DFT results

HSE06 gives AlBiCd2O6 (space group No. 14) a computed band gap of 2.00 eV.
HSE06 predicts that VTe7S8O32 (space group P1) has a computed band gap of 2.59 eV.